DFT results

Calculations on Rh3Pd3SbAs2 in P-62m with r2SCAN yield an energy of formation of -0.45 eV/atom. With r2SCAN, we obtain for hexacelsian (barium aluminosilicate) in P-3 a calculated least direct gap of 5.73 eV. Calculations on YBaRbF6 in P-6 with HSE06 yield a net moment of 0.00 μB/atom. With HSE06, we obtain for Lu3O4I in Cmcm a calculated least direct gap of 5.01 eV. Calculations on Mn2CaP2 in I4/mmm with r2SCAN yield an energy of formation of -0.92 eV/atom. With r2SCAN+U, we obtain for Na2VIO7 in P-1 a volume of 12.8 Å³/atom. Calculations on Co2La2O5 in Pnma with r2SCAN+U yield a net moment of 0.00 μB/atom. With r2SCAN+rVV10, we obtain for Sb2O9S2 in C2 an energy of formation of -1.36 eV/atom. Calculations on CdCa3O4 in Cmmm with r2SCAN yield a net moment of 0.00 μB/atom. With r2SCAN+U, we obtain for cubic potassium hexafluorochromate(IV) in Fm-3m a density of 3.00 g/cm³. Calculations on PdMg3 in Pnma with PBE yield a shear modulus of 19 GPa and a Young's modulus of 52 GPa. Calculations on AlIn2ClF4 in P4/mmm with r2SCAN+rVV10 yield a density of 4.56 g/cm³, an energy above competing phases of 48 meV/atom and a cohesive energy of 4.37 eV/atom. With r2SCAN, we obtain for Cu3Ba2O4Cl2 in I4/mmm an energy of formation of -1.78 eV/atom. Calculations on copper manganite (CuMn2O4) in Imma with r2SCAN yield a density of 5.48 g/cm³ and an energy above competing phases of 7 meV/atom. Experimentally, CuMn2O4 (Fd-3m) has a density of 5.01 g/cm³. With r2SCAN, we obtain for LuLiO2 in Pnma a density of 7.54 g/cm³, an energy above competing phases of -27 meV/atom and a cohesive energy of 6.04 eV/atom. With HSE06, we obtain for cubic barium calcium tungstate a net moment of 0.00 μB/atom. With DD-r2SCANH, we obtain for CaLiP7 in P213 an excess of the least direct gap over the band gap by DD-r2SCANH of 0.04 eV. With r2SCAN+U, we obtain for TiNi2Mg4O8 in I4/mmm a volume of 9.9 Å³/atom. With r2SCAN, we obtain for Ga3Ni2Sr in P6/mmm an energy of formation of -0.39 eV/atom. Calculations on Sc4N2S3 in C2/m (compare: mixture) with PBEsol against the same mixture yield an energy in PBEsol above the mixture of its competing phases of 53 meV per atom. Calculations on AlMnLiAs2 in P-4m2 with r2SCAN yield an energy of formation of -0.53 eV/atom. With r2SCAN+rVV10, we obtain for TiP2O6 in P-31c an energy of formation of -2.61 eV/atom. Calculations on manganese(III) fluoride (MnF3) in C2/c with r2SCAN+U yield a largest atomic moment of 3.31 μB, a magnetisation of 0.92 T and a lead of parallel spins over the best other order of 9 meV per magnetic atom. As measured, it has an ordered moment of 4 μB (monoclinic, for Mn, 4.2 K). Calculations on Sr2PI in R-3m with r2SCAN+rVV10 yield a density of 4.05 g/cm³, an energy above competing phases of -93 meV/atom and a cohesive energy of 3.90 eV/atom.